According to r²SCAN, monoclinic Y2O2(O2) [C2/m] has a mass per unit volume of 5.20 g/cc, an energy relative to competing phases of 1 meV per atom and an atomization energy per atom of 6.50 eV per atom.